Within HSE06 on r²SCAN geometries, an O atom (neighbours Ga at 1.97 Å (which has 5 O), In at 2.14 Å (4 O), In at 2.24 Å (6 O), In at 2.42 Å (5 O); 4.18 Å from the defect) at an O vacancy holding one H (charge 0; as H on metal; the missing O was bonded to 2 In, 1 Ga and 1 Zn; nearest metals In at 1.6 Å, Ga at 2.3 Å, Zn at 2.3 Å, In at 2.4 Å and Ga at 3.4 Å) in a-InGaZnO4 (cooling rate 3 K/ps) (remark: not checked against measurements; a learned potential made the glass; it may ionize in a larger cell; this form is never the stable one in HSE06) is found to have an isotropic component of the ¹⁷O hyperfine tensor of -46.0 MHz, a principal ¹⁷O hyperfine coupling constant of smallest magnitude of -36.5 MHz, an oxygen-17 principal hyperfine parameter A of intermediate magnitude of -36.5 MHz and a largest-magnitude principal value of the ¹⁷O hyperfine tensor of -65.0 MHz.